Calculated properties

CuPt2Rh (R-3m) by r2SCAN => Rh-4d N(EF) per eV per Rh atom 1.82, Pt-5d N(EF) per eV per Pt atom 0.99, Cu-3d N(EF) per eV per Cu atom 0.28
Ti2CoPt (P4/mmm) by r2SCAN => reflectance at 450 nm 48 %, reflectance at 550 nm 51 %, reflectance at 633 nm 52 %, reflectance at 650 nm 53 %
TiMnLa2S6 (P21/c) by r2SCAN => electric field gradient Vzz at La -7.13 ×10²¹ V/m², quadrupole asymmetry parameter for lanthanum 0.43, La quadrupolar coupling constant CQ (absolute value) 35.5 MHz, highest nuclear quadrupole resonance frequency of lanthanum 7.47 MHz, electric field gradient Vzz at Mn 2.42 ×10²¹ V/m², quadrupole asymmetry parameter for manganese 0.66
Sn3SbSe2 (Pnma) by r2SCAN+rVV10 => DOS(EF) 0.35 per eV per atom